Crystal  Case  Functional  Remark  Initial-state Si 2p binding-energy shift from the perfect crystal (one atom 3.8 Å from the defect's centre) [eV]  Initial-state Si 2p binding-energy shift from the perfect crystal (one atom 4.0 Å from the defect's centre) [eV]  Initial-state Si 2p binding-energy shift from the perfect crystal (one atom 4.8 Å from the defect's centre) [eV]  Initial-state Si 2p binding-energy shift from the perfect crystal (mean over 2 atoms 5.1 Å from the defect's centre) [eV]
Si  $\mathrm{Ni_{i}}$-$\mathrm{C_{Si}}$ pair, q = 0  DFT-r2SCAN  such values missed their lab check; one k-point can split like atoms by about 0.3 eV; the frozen core may make Si's shifts 10 to 20% too large  0.16  0.07  0.03  0.01